First-principles data

Q: What does DFT-LDA give for a (11-20) slab of lithium indium ditelluride (LiInTe2) (space group P3m1, No. 156) (6.8 Å film)?
A: The electron affinity is 4.28 eV.

Task: estimate the r2SCAN meta-GGA result for Cs2TeBr3Cl3 (space group Fmm2, No. 42) (remark: doubtful: it includes the strain energy of another functional's geometry).
Answer: formation energy -1.46 eV/atom